r2SCAN+rVV10 gives the Ru/o-Hf<sub>0.5</sub>Zr<sub>0.5</sub>O<sub>2</sub>/Ru stack in short circuit ((111)-oriented Pca2_1 film, (0001)-oriented metal) (6 cation planes thick, ordered alloy, hcp Ru strained to fit the film, abrupt single-domain model, polarization counted from cubic fluorite, with Sc in place of all the outermost cations and 1/2 O removed for each outermost cation at its top interface, polarized toward the top interface, planes counted from the interface that the polarization points away from) (remark: not checked against measurements) a LDOS at E<sub>F</sub> (cation plane 1) of 0.093 per eV per cation, a LDOS at E<sub>F</sub> (cation plane 2) of 0.0054 per eV per cation, a LDOS at E<sub>F</sub> (cation plane 3) of 0.00026 per eV per cation, a LDOS at E<sub>F</sub> (cation plane 4) of 0.00020 per eV per cation, a LDOS at E<sub>F</sub> (cation plane 5) of 0.0049 per eV per cation and a LDOS at E<sub>F</sub> (cation plane 6) of 0.068 per eV per cation.